Computed values

[r2SCAN+rVV10] Sc,Cl-codoped t-ZrO₂ (P42/nmc) with 3.12% Sc on the cation sublattice and 1.56% Cl on the anion sublattice, stress-free, Zr₃₁ScO₆₃Cl SQS supercell, one configuration (remark: not checked against measurements): Hill-averaged bulk modulus = 180 GPa, G_H = 54 GPa
[harmonic transition-state theory on optB88-vdW//rev-vdW-DF2] the reaction Al(CH3)3Cl* + Rh(PF3)2* → Rh(CH3)(PF3)2* + Al(CH3)2Cl* on Rh(111) (remark: the same calculation in rev-vdW-DF2 missed its lab check on barriers; a pose with a barely broken bond is lower; a lower path, on which other bonds change too, may exist; only an estimate, as no saddle converged): log10 of the forward rate constant in site⁻¹ s⁻¹ at 200 °C and unit coverages = 7.3, log10 of the forward rate constant in site⁻¹ s⁻¹ at 300 °C and unit coverages = 8.0, log10 of the forward rate constant in site⁻¹ s⁻¹ at 400 °C and unit coverages = 8.5
[DFT-r2SCAN] amorphous 1:1:2 indium-gallium-zinc oxide, O atom (bonded to 2 Ga and 2 Zn; to 2 Ga and 1 Zn without the defect; 2.92 Å from the defect) at an O vacancy (charge 0; the missing O was bonded to 2 In and 2 Zn; nearest metals Zn at 1.7 Å, In at 2.2 Å, In at 2.6 Å, Zn at 3.0 Å and Ga at 3.1 Å) (remark: such values missed their lab check; a learned potential made the glass): ¹⁷O C_Q = 3.08 MHz, EFG tensor asymmetry = 0.27
[DFT-r2SCAN] Ta at the Σ13 (510)[001] symmetric tilt grain boundary in bcc Mo, solute coverage of one atom per 0.76 nm² (remark: only its sign was checked against measurements): Rice-Wang change in work of separation per solute atom, solute left in its as-cleaved position (negative if embrittling) = 0.64 eV, change in work of separation per unit area (solute left in its as-cleaved position) = 0.14 J/m²
[binary-encounter-Bethe (BEB) theory on Hartree-Fock orbitals with an ωB97M-V threshold] gaseous Ir(SiH3)(CO), name: carbonyl(silyl)iridium (remark: not checked against measurements; Hartree-Fock's electronic state may differ from DFT's): σ_ion (total, electron impact, 10 eV) = 0.342 Å², σ_ion (total, electron impact, 12 eV) = 1.14 Å², σ_ion (total, electron impact, 15 eV) = 2.96 Å², σ_ion (total, electron impact, 20 eV) = 5.86 Å², σ_ion (total, electron impact, 30 eV) = 10.0 Å², σ_ion (total, electron impact, 50 eV) = 13.0 Å²
[transition-state theory with Eckart tunneling on PW6B95-D3(BJ)//ωB97X-D3(BJ)] gas-phase abstraction pathway from B(CH₃)₃ + H to B(CH₂)(CH₃)₂ + H₂: log10(k_∞/cm³ molecule⁻¹ s⁻¹) at 100 °C = -12.4, log10(k_∞/cm³ molecule⁻¹ s⁻¹) at 200 °C = -11.9, log10(k_∞/cm³ molecule⁻¹ s⁻¹) at 300 °C = -11.6, log10(k_∞/cm³ molecule⁻¹ s⁻¹) at 400 °C = -11.3
[DD-r2SCAN] wurtzite ZnO (space group P63mc), vacancy of Zn, net spin 1 μB at charge -1 and 0 μB at charge -2 (remark: the carrier changes its orbital on the way; from an extrapolated curve; such barriers missed their lab check, and real ones can be far lower): classical barrier for hole capture at charge state -2 (configuration-coordinate diagram) = 0.27 eV
[rev-vdW-DF2//r2SCAN+rVV10] otherwise clean Si0.5Ge0.5(001)-2×1, strained to the lattice of Si (−2.0%), reaction Cl* + H* → HCl(g) (recombinative desorption) at the two atoms of one dimer (Si-Cl and Ge-H), 2.36 nm² cell (remark: r2SCAN+rVV10 missed its lab check on barriers; no saddle was found; one random arrangement of the alloy): forward reaction barrier, E_a,fwd = 2.15 eV, ΔE‡_overall, largest rise from any state to a subsequent one, desorption step included = 2.15 eV